First-principles data

Crystal; Symmetry; Method; Result
CaCo(AsO4)F; C2/c; r2SCAN+U; "hole mass (at 8° from c) 5.5 m_e; hole mass (at 8° from the normal to the bc plane) 34 m_e; hole mass (along b) 36 m_e"
Na3ZnIn3Cl8; R-3m; r2SCAN+rVV10; "hole mass (in the ab plane) 4.6 m_e; hole mass (along c) 0.54 m_e"